[GGA-PBEsol] Th₃IrZn₃Ga₂ (space group P6̄2m): ρ(300 K) for 8 nm × 8 nm wire = 102.8 uOhm cm
[phonons alone in PBEsol, at 300 K] Y3SnC (space group Pm-3m): electronic mean free path ℓ at room temperature = 8.1 nm
[r2SCAN+rVV10] HfZrSi₂ (space group Amm2): cell volume per atom = 17.1 Å³ per atom
[PBE, from the optical spectrum] NaLiAu (space group Pnma), wavelength: 633, thickness: 10: intraband plasma frequency = 3.73 eV
[r2SCAN+rVV10] Li₂BeF₄ (FLiBe) (space group I4̄2m): shear modulus = 16.4 GPa, E = 43.9 GPa
[r²SCAN] rhombohedral chromium(III) selenide: density ρ = 5.53 g/cc, crystal binding energy relative to isolated atoms = 3.75 eV/atom, density of states at the Fermi energy = 0.031 per eV per atom; vs experimental value: Cr2Se3 (M (monoclinic, I2/m), C2/m): density = 5.8 g/cm³; Cr2Se3 (phase not stated): cohesive energy = 3.47 eV per atom (heats of formation)
[r²SCAN] ThGeSe (space group I4/mmm): density ρ = 8.76 g/cc, formation energy ΔE_cp relative to the most competing phases = -97 meV/atom, crystal binding energy relative to isolated atoms = 5.57 eV/atom, density of states at the Fermi energy = 0.16 per eV per atom; vs experimental value: ThGeSe (phase not stated): density = 8.75 g/cm³ (tetragonal, experimental density)
[r²SCAN] LiGeCl₃ (space group R3̄): density ρ = 2.38 g/cc, formation energy ΔE_cp relative to the most competing phases = 55 meV/atom, crystal binding energy relative to isolated atoms = 3.19 eV/atom